DFT results

Rh3Mg2La3 (P63/mcm)
functional: r²SCAN
mean Bader effective charge Q_B of La: 1.09 e
mean Bader effective charge Q_B of Mg: 1.45 e
mean Bader effective charge Q_B of Rh: -2.04 e

Zn3Rh4W (P4/mmm)
functional: r²SCAN
electric field gradient (EFG) V_zz at tungsten nuclei: 2.32 ×10²¹ V/m²
η_Q(W): 0.00
electric field gradient (EFG) V_zz at rhodium nuclei: -4.35 ×10²¹ V/m²
η_Q(Rh): 0.97

PaLaK2Se4 (P2/m)
functional: HSE
calculated band-gap energy: 0.0 eV

K-phase YSiO2N (C2/c)
functional: r²SCAN
E_f: -2.9 eV per atom